Computed values

boron nitride, 2D form
functional: PBE+D3
average in-plane Young's modulus of the sheet: 275.3 N/m

InGaSTe, 2D form
functional: r²SCAN
average in-plane Young's modulus of the sheet: 53.56 N/m

indium gallium aluminum telluride InGa$_2$Al$_3$Te$_6$, 2D form
functional: r²SCAN
average in-plane Young's modulus of the sheet: 59.27 N/m

gallium monotelluride, 2D form
functional: CHGNet 0.3.0 (machine-learned potential)
average in-plane Young's modulus of the sheet: 15.72 N/m

tungsten(IV) telluride, 2D form
functional: PET-OMAD-S+D3(BJ) (machine-learned potential)
average in-plane Young's modulus of the sheet: 101.9 N/m

W$_3$Te$_2$Se$_4$, 2D form
functional: PET-OMAD-S+D3(BJ) (machine-learned potential)
average in-plane Young's modulus of the sheet: 109.6 N/m

B$_6$P$_5$N, 2D form
functional: PBEsol
average in-plane Young's modulus of the sheet: 146.9 N/m

AlB$_3$N$_4$, 2D form
functional: PET-OMat-S (machine-learned potential)
average in-plane Young's modulus of the sheet: 180.0 N/m

elemental silicon, 2D form
functional: PBE
average in-plane Young's modulus of the sheet: 70.31 N/m

zirconium tungsten sulfide ZrWS$_4$, 2D form
functional: MACE-MPA-0 (machine-learned potential)
average in-plane Young's modulus of the sheet: 74.02 N/m

Ba$_3$SrF$_4$I$_4$, 2D form
functional: MACE-MPA-0 (machine-learned potential)
average in-plane Young's modulus of the sheet: 32.56 N/m

AlBN2, sheet
functional: PBE
average in-plane Young's modulus of the sheet: 149.0 N/m

indium gallium selenide InGaSe$_2$, 2D form
functional: r²SCAN
average in-plane Young's modulus of the sheet: 62.76 N/m
E$_{mix}$ (reference: InSe and GaSe sheets of the same type): 14.26 meV/atom

hafnium zirconium sulfide Hf$_2$ZrS$_6$, 2D form
functional: PBEsol
average in-plane Young's modulus of the sheet: 78.45 N/m

aluminium nitride, 2D form
functional: PET-OMat-S (machine-learned potential)
average in-plane Young's modulus of the sheet: 106.7 N/m

Mo2SeSTe2, sheet
functional: PET-OMat-S (machine-learned potential)
average in-plane Young's modulus of the sheet: 85.54 N/m

tantalum niobium sulfide TaNbS$_4$, 2D form
functional: SevenNet-l3i5 (machine-learned potential)
average in-plane Young's modulus of the sheet: 73.32 N/m

Hf$_2$ZrSe$_3$S$_3$, 2D form
functional: PBEsol
average in-plane Young's modulus of the sheet: 72.34 N/m

aluminum monophosphide, 2D form
functional: PET-OMat-S+D3(BJ) (machine-learned potential)
average in-plane Young's modulus of the sheet: 55.15 N/m

tungsten molybdenum selenide WMoSe$_4$, 2D form
functional: PBEsol
average in-plane Young's modulus of the sheet: 119.5 N/m

HAlO$_2$, 2D form
functional: PET-OMat-S (machine-learned potential)
average in-plane Young's modulus of the sheet: 175.2 N/m

BP, sheet
functional: revPBE+D3(BJ)
average in-plane Young's modulus of the sheet: 136.9 N/m

Ga$_6$Te$_2$SSe$_3$, 2D form
functional: PET-OMAD-S (machine-learned potential)
average in-plane Young's modulus of the sheet: 62.06 N/m

Al2BN3, sheet
functional: SevenNet-l3i5 (machine-learned potential)
average in-plane Young's modulus of the sheet: 151.0 N/m